{"formula": "wurtzite gallium(III) nitride", "sg": "No. 186", "case": "interstitial H, defect charge of +1", "xc": "DFT (r2SCAN)", "Bader charge of one N atom 1.0 Å from the defect center [e]": -1.43, "Bader charge of one Ga atom 1.9 Å from the defect center [e]": 1.55, "average net Bader charge of 3 gallium atoms at a distance of 2.4 Å from the defect centre [e]": 1.63, "average net Bader charge of 3 nitrogen atoms at a distance of 2.7 Å from the defect centre [e]": -1.60, "average net Bader charge of 6 nitrogen atoms at a distance of 3.3 Å from the defect centre [e]": -1.61, "Bader charge of one Ga atom 3.4 Å from the defect center [e]": 1.63}
{"formula": "gas-phase dissociation AlMe(AsH3)⁺ → AlMe⁺ + AsH3", "xc": "ωB97M-V//ωB97X-D3(BJ)", "remark": "not checked against measurements", "dissociation energy at 0 K [eV]": 0.96}